First-principles data

HSE06 on r2SCAN geometries gives a Zn atom (bonded to 4 O; 3.62 Å from the defect) at an O vacancy holding one H (charge +1; as H on metal; the missing O was bonded to 2 Ga and 1 Zn; nearest metals Ga at 1.8 Å, Zn at 2.0 Å, Ga at 2.7 Å, Zn at 3.1 Å and Zn at 3.6 Å) in low-density non-crystalline InGaZnO4 (mass density 5.24 g/cm³) (remark: such values missed their lab check; a learned potential made the glass) a ⁶⁷Zn quadrupole coupling constant (C_Q) of 33.4 MHz.